- BiAs2SbSe2Te4 in Pm: B1WC (remark: doubtful: it includes the strain energy of another functional's geometry) formation energy referenced to the R3m phases of Bi₃SbSe₂Te₄ and As₃SbSe₂Te₄ 16.44 meV per atom
- NiIrCa in No. 12, V_Ni[0], 36-atom supercell, referenced to the pure elements: r²SCAN defect formation energy 1.36 eV
- Ga₂Co₂Ge in No. 164, (101̄0)-oriented surface, 6.8 Å slab: HISS+SOC (remark: doubtful: the cells may be in different spin or electronic states, so their differences needn't come from the stated change) electron work function 4.71 eV
- In₂ZnCu₂SeS₄ in No. 8: AM05 (remark: doubtful: it includes the strain energy of another functional's geometry) E_form -0.51 eV atom⁻¹
- chalcopyrite CuBSe₂ in No. 122, Cl_Se, on 1 of 16 sublattice sites: r²SCAN unit cell dimension a 5.297 angstrom, c lattice constant 9.770 angstrom, relative change in mean atomic volume 1.364 %
- orthorhombic HfCaO₃ in No. 62, Oᵢ[0], supercell size: 40 atoms: r²SCAN maximum host-atom displacement Δr_max 0.562 angstrom
- Bi₃Pt₄SbAs₄ in No. 146: HSE (remark: doubtful: it includes the strain energy of another functional's geometry) formation energy referenced to the P213 phases of PtSbAs and PtBiAs 5.657 meV per atom
- Al₂SiTe in No. 122, (110)-oriented surface, 14.7 Å slab: r²SCAN E_vac − E_CBM 4.39 eV
- tetradymite-type Bi2Te2Se in R-3m, Na substituting for Bi, 1 in 14: r2SCAN+rVV10 unit cell dimension a 4.289 angstrom, c lattice constant 30.41 angstrom, average bond length at the dopant site (6 nearest neighbors) 3.087 angstrom, relative change in mean atomic volume -2.081 %
- Al₄Ir₅Hf in No. 123: GGA-PBEsol (remark: without LO-TO splitting) highest Γ-point phonon frequency 448 cm-1
- ZnY₂O₄ in No. 12, Hf_Y (site 2 of 2), on 1 of 8 sublattice sites: r²SCAN (remark: doubtful: two programs disagree under PBEsol) substitution energy 0.85 eV
- GaAl3As4 in I-42m, neutral As vacancy, 32-atom cell, from the pure elements: MS2 (remark: doubtful: it includes the strain energy of another functional's geometry) defect formation energy 4.23 eV
- ZnCuHfMg in No. 216: MACE-MPA-0 (machine-learned potential) E_form -0.15 eV atom⁻¹
- Sn₃GaRh₄La₂ in No. 115, V_Rh[0] (site 2 of 3), 30-atom supercell, referenced to the pure elements: HSE (remark: doubtful: it includes the strain energy of another functional's geometry) defect formation energy 1.37 eV
- CsHSe in No. 160, (112̄0)-oriented surface, 8.4 Å slab: r²SCAN theoretical direct gap E_g,dir 3.121 eV
- anticotunnite Li₂O, P_O, on 1 of 16 sublattice sites: PBEsol+D3(BJ) net magnetic moment of the simulation cell (spin only) 1 μB, maximum local spin moment 0.250 μB